DFT results

gaseous Al(SiMe3)Cl2, name: dichloro(trimethylsilyl)aluminium; binary-encounter-Bethe (BEB) theory on Hartree-Fock orbitals with an ωB97M-V threshold (remark: not checked against measurements); total electron-impact ionization cross section at 10 eV: 0.119 Å²; total electron-impact ionization cross section at 12 eV: 0.533 Å²; total electron-impact ionization cross section at 15 eV: 2.51 Å²; total electron-impact ionization cross section at 20 eV: 7.65 Å²; total electron-impact ionization cross section at 30 eV: 14.5 Å²; total electron-impact ionization cross section at 50 eV: 19.8 Å²
gaseous InMe2Br, name: bromodimethylindium; binary-encounter-Bethe (BEB) theory on Hartree-Fock orbitals with an ωB97M-V threshold (remark: not checked against measurements); total electron-impact ionization cross section at 10 eV: 0.0775 Å²; total electron-impact ionization cross section at 12 eV: 0.887 Å²; total electron-impact ionization cross section at 15 eV: 2.59 Å²; total electron-impact ionization cross section at 20 eV: 5.94 Å²; total electron-impact ionization cross section at 30 eV: 10.1 Å²; total electron-impact ionization cross section at 50 eV: 13.4 Å²
gaseous Mo(CO)3, name: tricarbonylmolybdenum; binary-encounter-Bethe (BEB) theory on Hartree-Fock orbitals with an ωB97M-V threshold (remark: not checked against measurements; Hartree-Fock's electronic state may differ from DFT's); total electron-impact ionization cross section at 10 eV: 0.839 Å²; total electron-impact ionization cross section at 12 eV: 1.79 Å²; total electron-impact ionization cross section at 15 eV: 2.98 Å²; total electron-impact ionization cross section at 20 eV: 5.31 Å²; total electron-impact ionization cross section at 30 eV: 9.38 Å²; total electron-impact ionization cross section at 50 eV: 12.9 Å²
gaseous HfCp2H2, name: bis(cyclopentadienyl)dihydridohafnium; binary-encounter-Bethe (BEB) theory on Hartree-Fock orbitals with an ωB97M-V threshold (remark: not checked against measurements; Hartree-Fock's electronic state may differ from DFT's); total electron-impact ionization cross section at 10 eV: 0.471 Å²; total electron-impact ionization cross section at 12 eV: 2.38 Å²; total electron-impact ionization cross section at 15 eV: 5.20 Å²; total electron-impact ionization cross section at 20 eV: 10.7 Å²; total electron-impact ionization cross section at 30 eV: 18.7 Å²; total electron-impact ionization cross section at 50 eV: 25.1 Å²
gaseous ScEtCl2, name: dichloro(ethyl)scandium; binary-encounter-Bethe (BEB) theory on Hartree-Fock orbitals with an ωB97M-V threshold (remark: not checked against measurements; Hartree-Fock's electronic state may differ from DFT's); total electron-impact ionization cross section at 10 eV: 0.0850 Å²; total electron-impact ionization cross section at 12 eV: 0.380 Å²; total electron-impact ionization cross section at 15 eV: 2.10 Å²; total electron-impact ionization cross section at 20 eV: 5.70 Å²; total electron-impact ionization cross section at 30 eV: 10.5 Å²; total electron-impact ionization cross section at 50 eV: 14.2 Å²
gaseous TaOBr, name: bromooxotantalum; binary-encounter-Bethe (BEB) theory on Hartree-Fock orbitals with an ωB97M-V threshold (remark: not checked against measurements; Hartree-Fock's electronic state may differ from DFT's; a ground state's spin is unsure); total electron-impact ionization cross section at 10 eV: 0.280 Å²; total electron-impact ionization cross section at 12 eV: 0.714 Å²; total electron-impact ionization cross section at 15 eV: 2.13 Å²; total electron-impact ionization cross section at 20 eV: 4.59 Å²; total electron-impact ionization cross section at 30 eV: 7.44 Å²; total electron-impact ionization cross section at 50 eV: 9.45 Å²
gaseous IrBr(CO), name: bromo(carbonyl)iridium; binary-encounter-Bethe (BEB) theory on Hartree-Fock orbitals with an ωB97M-V threshold (remark: not checked against measurements; Hartree-Fock's electronic state may differ from DFT's); total electron-impact ionization cross section at 10 eV: 0.105 Å²; total electron-impact ionization cross section at 12 eV: 0.771 Å²; total electron-impact ionization cross section at 15 eV: 2.43 Å²; total electron-impact ionization cross section at 20 eV: 5.03 Å²; total electron-impact ionization cross section at 30 eV: 8.63 Å²; total electron-impact ionization cross section at 50 eV: 11.4 Å²
gaseous GaEt3, name: triethylgallium (TEGa); binary-encounter-Bethe (BEB) theory on Hartree-Fock orbitals with an ωB97M-V threshold (remark: not checked against measurements); total electron-impact ionization cross section at 10 eV: 0.385 Å²; total electron-impact ionization cross section at 12 eV: 1.05 Å²; total electron-impact ionization cross section at 15 eV: 2.79 Å²; total electron-impact ionization cross section at 20 eV: 7.35 Å²; total electron-impact ionization cross section at 30 eV: 13.9 Å²; total electron-impact ionization cross section at 50 eV: 19.2 Å²